Simulation summary

Q: What does SevenNet-0 (machine-learned potential) give for trigonal HfSc₂Ba₃O₉ (space group P3̄m1, trigonal) (-1% biaxial strain in the (0001) plane)?
A: The V/N is 14.8 Å^3/atom.